Computed values

When ordered Ge0.5Si0.5ZrO4 (space group Cmmm) (Cmm2 order with 80% unlike pairs) is calculated with AM05 (remark: doubtful: it includes the strain energy of another functional's geometry), the energy difference ΔE with respect to the Cmm2 arrangement having 60% dissimilar-atom pairs is 9.280 meV per atom.